First-principles data

| Crystal | Space group | System | Method | Isotropic ¹³C hyperfine coupling constant [MHz] | Anisotropic ¹³C HFC A_aniso (A∥ = A_iso + 2A_aniso) [MHz] | Local spin population from Voronoi analysis [electrons] |
|---|---|---|---|---|---|---|
| 4H-SiC | P63mc | F on C's site next to a vacancy of C, 4H polytype, charge 0, spin 1/2, on the quasi-cubic site of C and the quasi-cubic site of C, about C1 symmetry, nucleus: C with 4 Si at 1.86 to 1.89 Å, 1.86 Å from the atom with the most spin | DD-PBE0 on HSE06 geometries | 3.22 | 3.19 | 0.034 |